Simulation summary

When wurtzite ZnO with Li on 16.7% of the cation sites and Sc on 16.7% of the cation sites (stress-free, one quasi-random Zn32Li8Sc8O48 cell, lowest unconstrained path found for polarization reversal in 48 formula units) is calculated with LDA (remark: not checked against measurements), the ferroelectric switching energy barrier is 24.7 meV per formula unit. When magnesium- and germanium-codoped wurtzite GaN, with 16.7% and 16.7% of cation sites occupied, respectively (zero pressure, single Ga₃₂Mg₈Ge₈N₄₈ SQS realization, lowest switching path found with all atoms free to move independently, 48 f.u.) is calculated with r²SCAN (remark: not checked against measurements), the ferroelectric switching energy barrier is 101.3 meV per formula unit. We ran HSE06 on r²SCAN+rVV10 geometries on polar orthorhombic (Pca21) HfO₂ with Sr on 6.25% of the cation sites and Ta on 12.5% of the cation sites (fully relaxed at zero stress, one Hf₂₆Ta₄Sr₂O₆₄ special quasirandom structure, uniform switching path that exchanges the polar and spacer layers) (remark: not checked against measurements; may be too low, as this method's own top may lie elsewhere) and found that its ferroelectric switching energy barrier is 11.9 meV per formula unit. We ran r²SCAN+rVV10 on gallium-doped Hf₀.₇₅Zr₀.₂₅O₂ in the polar Pca2_1 phase, Ga on 12.5% of cation sites with compensating V_O on 3.12% of O sites (zero pressure, single Hf₂₁Zr₇Ga₄O₆₂ SQS realization, lowest switching path found with all atoms free to move independently, 32 f.u.) (remark: not checked against measurements) and found that its ferroelectric switching energy barrier is 50.6 meV per formula unit. When polar orthorhombic (Pca21) HfO₂ with Sn on 6.25% of the cation sites ((001) film, εxx = εyy = -2%, single SQS cell (Hf₃₀Sn₂O₆₄), lowest unconstrained switching pathway found, 32 f.u. switched) is calculated with r²SCAN+rVV10 (remark: not checked against measurements; the path passes a structure below both polar states), the ferroelectric switching energy barrier is 33.7 meV per formula unit. We ran LDA on magnesium-doped Hf₀.₅Zr₀.₅O₂ in the polar Pca2_1 phase, Mg on 6.25% of cation sites with compensating V_O on 3.12% of O sites (film orientation (001), biaxial strain 0%, one Hf₁₅Zr₁₅Mg₂O₆₂ SQS, switching path: uniform, polar ↔ spacer layer swap) (remark: not checked against measurements) and found that its ferroelectric switching energy barrier is 40.9 meV per formula unit, its energy of the switched state referenced to the as-built state, dopants staying on the same sites is 39.2 meV per formula unit and its switched charge density along c divided by two (Ps) is 39.2 μC/cm². We ran r²SCAN on wurtzite Al₀.₆₇Sc₀.₃₃N in which Ti replaces 8.33% of the cations and C replaces 8.33% of the anions (zero pressure, single Al₂₈Sc₁₆Ti₄C₄N₄₄ SQS realization, lowest switching path found with all atoms free to move independently, 48 f.u.) (remark: not checked against measurements) and found that its ferroelectric switching energy barrier is 66.4 meV per formula unit. When gallium- and lutetium-codoped wurtzite AlN, with 8.33% and 8.33% of cation sites occupied, respectively (zero pressure, single Al₄₀Ga₄Lu₄N₄₈ SQS realization, lowest switching path found with all atoms free to move independently, 48 f.u.) is calculated with r²SCAN (remark: not checked against measurements), the ferroelectric switching energy barrier is 82.6 meV per formula unit. We ran r²SCAN+rVV10 on gadolinium-doped HfO₂ in the polar Pca2_1 phase, Gd on 6.25% of cation sites with compensating V_O on 1.56% of O sites (-1% biaxially strained (111) film, disorder represented by a single Hf₃₀Gd₂O₆₃ SQS, concerted polarization flip via Pbcm as the oxygens pass between cations from one side of their plane to the other) (remark: not checked against measurements) and found that its ferroelectric switching energy barrier is 154.1 meV per formula unit, its energy of the switched state referenced to the as-built state, dopants staying on the same sites is 6.5 meV per formula unit, its switched charge density along c divided by two (Ps) is 66.1 μC/cm² and its out-of-plane spontaneous polarisation is 38.9 μC/cm². We ran r²SCAN on polar orthorhombic (Pca21) Hf0.5Zr0.5O2 with Er on 6.25% of the cation sites and compensating vacancies on 1.56% of the O sites ((111) film at 0% biaxial strain, one quasi-random Hf15Zr15Er2O63 cell, uniform polarization reversal with the polar and spacer layers swapping roles) (remark: not checked against measurements) and found that its ferroelectric switching energy barrier is 47.8 meV per formula unit, its energy of the switched state referenced to the as-built state, dopants staying on the same sites is 14.9 meV per formula unit and its switched charge density along c divided by two (Ps) is 47.0 μC/cm². We ran HSE06 on r²SCAN+rVV10 geometries on polar orthorhombic (Pca21) HfO2 with Al on 12.5% of the cation sites and compensating vacancies on 3.12% of the O sites ((001) film at 0% biaxial strain, one quasi-random Hf28Al4O62 cell, uniform polarization reversal with the polar and spacer layers swapping roles) (remark: not checked against measurements; a more distorted form of the stress-free polar phase is lower) and found that its ferroelectric switching energy barrier is 12.8 meV per formula unit. We ran r²SCAN+rVV10 on gallium- and lanthanum-codoped wurtzite AlN, with 12.5% and 12.5% of cation sites occupied, respectively (σ = 0, Al₃₆Ga₆La₆N₄₈ SQS (one configuration), homogeneous P reversal, wurtzite → h-BN-like → inverted wurtzite) (remark: not checked against measurements) and found that its ferroelectric switching energy barrier is 309.0 meV per formula unit, its energy of the switched state referenced to the as-built state, dopants staying on the same sites is 2.7 meV per formula unit and its switched charge density along c divided by two (Ps) is 125.4 μC/cm². We ran HSE06 on r²SCAN+rVV10 geometries on polar orthorhombic (Pca21) Hf₀.₅Zr₀.₅O₂ with La on 12.5% of the cation sites and Mo on 6.25% of the cation sites (cell relaxed to zero stress, single Hf₁₃Zr₁₃La₄Mo₂O₆₄ SQS, all units switched together through Pbcm, oxygen penetrating the cation planes) (remark: not checked against measurements) and found that its ferroelectric switching energy barrier is 187.8 meV per formula unit. We ran LDA on wurtzite ZnO with Na on 4.17% of the cation sites and B on 4.17% of the cation sites (stress-free, one quasi-random Zn44Na2B2O48 cell, lowest unconstrained path found for polarization reversal in 48 formula units) (remark: not checked against measurements) and found that its ferroelectric switching energy barrier is 56.8 meV per formula unit. When polar orthorhombic (Pca21) ZrO₂ with Al on 6.25% of the cation sites and Ta on 6.25% of the cation sites (0% biaxially strained (001) film, disorder represented by a single Zr₂₈Al₂Ta₂O₆₄ SQS, concerted polarization flip via Pbcm as the oxygens pass between cations from one side of their plane to the other) is calculated with r²SCAN+rVV10 (remark: not checked against measurements), the ferroelectric switching energy barrier is 134.1 meV per formula unit, the energy of the switched state referenced to the as-built state, dopants staying on the same sites is 2.4 meV per formula unit and the switched charge density along c divided by two (Ps) is 75.0 μC/cm². We ran PBEsol on polar orthorhombic (Pca21) Hf0.5Zr0.5O2 with Zn on 3.12% of the cation sites and compensating vacancies on 1.56% of the O sites ((001) film at 0% biaxial strain, one quasi-random Zr16Hf15ZnO63 cell, uniform polarization reversal through the tetragonal structure) (remark: not checked against measurements) and found that its ferroelectric switching energy barrier is 46.3 meV per formula unit, its energy of the switched state referenced to the as-built state, dopants staying on the same sites is 9.1 meV per formula unit and its switched charge density along c divided by two (Ps) is 50.1 μC/cm². We ran r²SCAN+rVV10 on polar orthorhombic (Pca21) HfO₂ with Ce on 12.5% of the cation sites (film orientation (001), biaxial strain 0%, one Hf₂₈Ce₄O₆₄ SQS, switching path: uniform, polar ↔ spacer layer swap) (remark: not checked against measurements) and found that its ferroelectric switching energy barrier is 62.6 meV per formula unit, its energy of the switched state referenced to the as-built state, dopants staying on the same sites is 6.4 meV per formula unit and its switched charge density along c divided by two (Ps) is 48.7 μC/cm². When zinc- and zirconium-codoped wurtzite Al₀.₇₅Sc₀.₂₅N, with 2.08% and 2.08% of cation sites occupied, respectively (σ = 0, Al₃₄Sc₁₂ZrZnN₄₈ SQS (one configuration), homogeneous P reversal, wurtzite → h-BN-like → inverted wurtzite) is calculated with LDA (remark: not checked against measurements), the ferroelectric switching energy barrier is 75.8 meV per formula unit, the energy of the switched state referenced to the as-built state, dopants staying on the same sites is 6.0 meV per formula unit and the switched charge density along c divided by two (Ps) is 114.9 μC/cm². We ran HSE06 on r²SCAN+rVV10 geometries on wurtzite GaN with Be on 4.17% of the cation sites and Hf on 4.17% of the cation sites (stress-free, one quasi-random Ga44Be2Hf2N48 cell, lowest unconstrained path found for polarization reversal in 48 formula units) (remark: not checked against measurements) and found that its ferroelectric switching energy barrier is 104.7 meV per formula unit. We ran LDA on polar orthorhombic (Pca21) Hf₀.₅Zr₀.₅O₂ with Mg on 3.12% of the cation sites and W on 3.12% of the cation sites (fully relaxed at zero stress, one Hf₁₅Zr₁₅MgWO₆₄ special quasirandom structure, uniform switching path that exchanges the polar and spacer layers) (remark: not checked against measurements; the band's highest image may be no saddle; another path to the same state is lower) and found that its ferroelectric switching energy barrier is 124.1 meV per formula unit. We ran r²SCAN+rVV10 on polar orthorhombic (Pca21) ZrO₂ with Mg on 3.12% of the cation sites and Mo on 3.12% of the cation sites (zero stress, single Zr₃₀MgMoO₆₄ SQS, homogeneous polarization switching via the tetragonal phase) (remark: not checked against measurements) and found that its ferroelectric switching energy barrier is 28.0 meV per formula unit, its energy of the switched state referenced to the as-built state, dopants staying on the same sites is -1.7 meV per formula unit and its switched charge density along c divided by two (Ps) is 52.6 μC/cm². We ran r²SCAN on polar orthorhombic (Pca21) HfO2 with La on 3.12% of the cation sites, Y on 3.12% of the cation sites and compensating vacancies on 1.56% of the O sites (stress-free, one quasi-random Hf30LaYO63 cell, uniform polarization reversal through the tetragonal structure) (remark: not checked against measurements; the tetragonal structure is distorted) and found that its ferroelectric switching energy barrier is 65.8 meV per formula unit, its energy of the switched state referenced to the as-built state, dopants staying on the same sites is 30.3 meV per formula unit and its switched charge density along c divided by two (Ps) is 47.0 μC/cm². We ran LDA on polar orthorhombic (Pca21) HfO₂ with Al on 6.25% of the cation sites and W on 3.12% of the cation sites (zero pressure, single Hf₂₉Al₂WO₆₄ SQS realization, lowest switching path found with all atoms free to move independently, 32 f.u.) (remark: not checked against measurements) and found that its ferroelectric switching energy barrier is 42.0 meV per formula unit. When polar orthorhombic (Pca21) ZrO₂ with Sr on 6.25% of the cation sites and Nb on 12.5% of the cation sites (zero stress, single Zr₂₆Nb₄Sr₂O₆₄ SQS, homogeneous polarization switching via the tetragonal phase) is calculated with PBEsol (remark: not checked against measurements; the tetragonal structure is distorted), the ferroelectric switching energy barrier is 27.9 meV per formula unit, the energy of the switched state referenced to the as-built state, dopants staying on the same sites is -15.0 meV per formula unit and the switched charge density along c divided by two (Ps) is 50.9 μC/cm². We ran r²SCAN+rVV10 on lutetium-doped Hf₀.₅Zr₀.₅O₂ in the polar Pca2_1 phase, Lu on 6.25% of cation sites with compensating V_O on 1.56% of O sites (-2% biaxially strained (001) film, disorder represented by a single Hf₁₅Zr₁₅Lu₂O₆₃ SQS, concerted polarization flip via Pbcm as the oxygens pass between cations from one side of their plane to the other) (remark: not checked against measurements) and found that its ferroelectric switching energy barrier is 135.5 meV per formula unit, its energy of the switched state referenced to the as-built state, dopants staying on the same sites is 2.5 meV per formula unit and its switched charge density along c divided by two (Ps) is 65.7 μC/cm². We ran r²SCAN on polar orthorhombic (Pca21) Hf0.5Zr0.5O2 with Gd on 12.5% of the cation sites and compensating vacancies on 3.12% of the O sites ((001) film at -2% biaxial strain, one quasi-random Hf14Zr14Gd4O62 cell, uniform polarization reversal with oxygen crossing the cation planes, through Pbcm) (remark: not checked against measurements) and found that its ferroelectric switching energy barrier is 180.8 meV per formula unit, its energy of the switched state referenced to the as-built state, dopants staying on the same sites is 27.7 meV per formula unit and its switched charge density along c divided by two (Ps) is 70.6 μC/cm². We ran PBEsol on wurtzite GaN with Ca on 4.17% of the cation sites and Sn on 4.17% of the cation sites (stress-free, one quasi-random Ga44Ca2Sn2N48 cell, lowest unconstrained path found for polarization reversal in 48 formula units) (remark: not checked against measurements) and found that its ferroelectric switching energy barrier is 102.0 meV per formula unit. When polar orthorhombic (Pca21) Hf0.75Zr0.25O2 with Ca on 6.25% of the cation sites and compensating vacancies on 3.12% of the O sites (stress-free, one quasi-random Hf23Zr7Ca2O62 cell, uniform polarization reversal with the polar and spacer layers swapping roles) is calculated with r²SCAN+rVV10 (remark: not checked against measurements), the ferroelectric switching energy barrier is 64.1 meV per formula unit, the energy of the switched state referenced to the as-built state, dopants staying on the same sites is 45.3 meV per formula unit and the switched charge density along c divided by two (Ps) is 46.6 μC/cm². We ran HSE06 on r²SCAN+rVV10 geometries on polar orthorhombic (Pca21) Hf0.5Zr0.5O2 ((101) film at 0% biaxial strain, one quasi-random Hf16Zr16O64 cell, lowest unconstrained path found for polarization reversal in 32 formula units) (remark: not checked against measurements) and found that its ferroelectric switching energy barrier is 67.3 meV per formula unit. When polar orthorhombic (Pca21) ZrO₂ with Ba on 6.25% of the cation sites and Nb on 12.5% of the cation sites (zero stress, single Zr₂₆Nb₄Ba₂O₆₄ SQS, homogeneous polarization switching via the tetragonal phase) is calculated with PBEsol (remark: not checked against measurements), the ferroelectric switching energy barrier is 27.0 meV per formula unit, the energy of the switched state referenced to the as-built state, dopants staying on the same sites is -18.3 meV per formula unit and the switched charge density along c divided by two (Ps) is 53.5 μC/cm². We ran PBEsol on polar orthorhombic (Pca21) HfO2 with Sc on 6.25% of the cation sites and compensating vacancies on 1.56% of the O sites ((111) film at +2% biaxial strain, one quasi-random Hf30Sc2O63 cell, lowest unconstrained path found for polarization reversal in 32 formula units) (remark: not checked against measurements; the path passes a structure below both polar states) and found that its ferroelectric switching energy barrier is 18.8 meV per formula unit. When zinc- and zirconium-codoped wurtzite AlN, with 16.7% and 16.7% of cation sites occupied, respectively ((0001) film, εxx = εyy = -1%, single SQS cell (Al₃₂Zn₈Zr₈N₄₈), lowest unconstrained switching pathway found, 48 f.u. switched) is calculated with r²SCAN (remark: not checked against measurements), the ferroelectric switching energy barrier is 71.7 meV per formula unit.